First-principles data

Crystal  Symmetry  Method  ρλ product along the least favorable axis [×10⁻¹⁶ Ω m²]
In2Se  C2/m  r2SCAN+rVV10  32.1